## ScCu2Al3 in P6/mmm, Hf substituting for Sc, 25% Hf
PBEsol results
remark: doubtful: the k-mesh, or the interpolation on it, may be too coarse
electronic DOS in a window of about ±0.4 eV centered on the Fermi energy: 0.323 states/eV per atom

## monoclinic In$_7$GaP$_6$As$_2$ in Pm, No. 6
HISS results
calculated largest energy gap near the Fermi level: 1.495 eV
calculated HOMO-LUMO gap: 1.495 eV

## tetragonal Ti$_2$Al$_5$ in I4/mmm, No. 139, neutral Al interstitial, 35-atom host supercell, Ti-rich regime
TPSS results
remark: doubtful: it includes the strain energy of another functional's geometry
formation energy: 3.3 eV

## CaZrSiGeO7 in P1
r2SCAN results
VRH shear modulus G: 60.70 GPa
Young's modulus (Voigt–Reuss–Hill average): 159.2 GPa
Poisson's ratio (Hill): 0.312
longitudinal wave velocity of the polycrystalline aggregate: 7.458 km s⁻¹
polycrystalline shear wave velocity: 3.900 km s⁻¹
Debye temperature Θ$_D$ from the average sound velocity: 552.2 K

## monoclinic Nb$_2$Ti$_3$C$_5$ in C2/m, No. 12
LDA results
electronic DOS in a window of about ±0.2 eV centered on the Fermi energy: 0.296 states/eV per atom

## orthorhombic TaVMo in Imma, No. 74
PBEsol results
electronic DOS in a window of about ±0.4 eV centered on the Fermi energy: 0.571 states/eV per atom
VRH shear modulus G: 86.78 GPa
Young's modulus (Voigt–Reuss–Hill average): 231.8 GPa
maximum zone-centre vibrational frequency of the computational cell: 411.2 cm⁻¹
formation energy referenced to the Fd$\bar{3}$m phases of TaV$_2$ and TaMo$_2$: -98.72 meV per atom
Poisson's ratio (Hill): 0.335

## orthorhombic TiSe in Pnma, No. 62
r2SCAN results
electronic DOS in a window of about ±0.2 eV centered on the Fermi energy: 0.526 states/eV per atom

## orthorhombic Mn$_3$Ru$_2$CoAs$_3$(010) slab in Amm2, No. 38, t$_{film}$ = 11.0 Å
MACE-MPA-0 (machine-learned potential) results
surface formation energy: 1.3 J m⁻²